intermetallic Fe3Ir8, (100)-oriented film, parent-cubic {510} orientation, thickness of about 8 Å, with replacement of the outermost iridium by platinum
functional: r2SCAN
net magnetic moment: 0.98 μB/atom

orthorhombic SnAu4SiSb2 (Imma)
functional: HSE06
density of states within about 0.4 eV of the Fermi level: 0.366 states/eV per atom

PdAg8 (I4/mmm), neutral Ag interstitial, 27-atom cell
functional: r2SCAN+rVV10
remark: doubtful
density of states within about 0.4 eV of the Fermi level: 0.209 states/eV per atom

rhombohedral SrSbO3 (R3)
functional: PBEsol
formation energy: -2.11 eV/atom

rhombohedral V3Ti4C3N4 (R3m)
functional: MACE-MPA-0 (machine-learned potential)
formation energy: -1.09 eV/atom

orthorhombic In3NP2 (Imm2), Si incorporated on the P sublattice, substituted fraction x = 1/10
functional: r2SCAN
lattice constant a: 3.899 Å
lattice constant b: 12.00 Å
lattice constant c: 5.640 Å
mean distance from the doped site to its 4 nearest neighbours: 2.555 Å
change in volume per atom: 0.442 %

orthorhombic vanadium titanium molybdenum oxide V2TiMoO8 (Cmm2)
functional: PBEsol
density of states within about 0.4 eV of the Fermi level: 0.488 states/eV per atom
spin polarisation near the Fermi level: 34.29 %
shear modulus (Hill average): 104.2 GPa
Young's modulus (Hill average): 271.0 GPa
largest spin moment on one atom: 1.037 μB
Poisson's ratio (Hill average): 0.301

cubic rhodium nickel germanide Rh2NiGe (Fm-3m)
functional: PBEsol+DMFT
largest lasting moment of a d shell in the paramagnet: 0.611 μB
largest instantaneous moment of a d shell: 1.188 μB
mass enhancement of the quasiparticles: 2.156

tetragonal magnesium indium nitride Mg4In2N (I4_1/amd), (1 1 0) facet, 7.7 Å thick film
functional: LDA
remark: doubtful: it includes the strain energy of another functional's geometry
surface energy: 1.06 J/m2

tetragonal intermetallic RhAg8 (I4/mmm), (1 1 0) facet, 12.0 Å thick film
functional: HSE12s
calculated band gap: 0.00 eV

tetragonal barium strontium calcium oxide Ba2SrCaO4 (P4/mmm)
functional: PBEsol
mean electron effective mass: 0.52 m_e

cubic intermetallic BaCaMgZn (F-43m), neutral Ba on the Ca site, 32-atom supercell
functional: PBEsol+D3(BJ)
density of states within about 0.4 eV of the Fermi level: 0.858 states/eV per atom